Computed values

| formula | symmetry | functional | result |
|---|---|---|---|
| TlP | P2_12_12_1 | DFT-r2SCAN | formation enthalpy 0.03 eV/atom |
| Ge3W4Se3S8 | P3 | r2SCAN+D4 | D_calc 5.98 g/cm3; E_compound − E_competing phases 37 meV per atom |
| monoclinic Ga2S3 | Cc | an optimally tuned hybrid (PBE-based) | tuned short-range Hartree–Fock exchange fraction 30.2 %; spread of the WF selected for tuning 2.02 Å² |
| 9R-BaSiO3 | - | DFT-r2SCAN | lattice thermal conductivity along the most conductive direction at 300 K (BTE, r2SCAN) 5.80 W/m·K |
| LuCuO2 | P63/mmc | DFT-r2SCAN | D_calc 7.76 g/cm3; E_compound − E_competing phases 31 meV per atom; E_coh 6.05 eV/atom |
| Cu2SiO3 | Cmc2_1 | Boltzmann equation in r2SCAN | fractional contribution of intermode tunnelling to κph at T = 300 K from the phonon Boltzmann equation in r2SCAN 9.65 %; κL,max/κL,min at 300 K (r2SCAN, BTE) 1.65; lowest directional κL at 300 K (r2SCAN, phonon BTE) 2.84 W/m·K; average phonon broadening relative to mode frequency at 300 K from the BTE with the r2SCAN functional 2.80 %; Tr(κL)/3 (r2SCAN, T = 300 K) 3.7 W/m·K |
| SrYbHf2O6 | Pmn2_1 | DFT-r2SCAN | formation enthalpy -3.62 eV/atom |
| Zr(TeO3)2 | P2_1/c | DFT-HSE06 | calculated smallest direct gap 4.86 eV; calculated band-gap energy (incl. SOC) 4.83 eV |
| TlBiP2Se6 | P2_1 | DFT-r2SCAN | shear modulus of elasticity 9 GPa; tensile modulus 22 GPa |
| CuSbTe2 | C2/m | r2SCAN+rVV10 | E_compound − E_competing phases 24 meV per atom |
| MgZnO2 | I41/amd | DFT-r2SCAN | net spin moment 0.00 μB per atom |
| LiTi6C5O2 | R3m | phonons alone in r2SCAN, at 300 K | r2SCAN electron mean free path at 300 K, including any spin-orbit correction 10.6 nm; electron-phonon resistivity ρe-ph at T = 300 K 36.18 uOhm cm |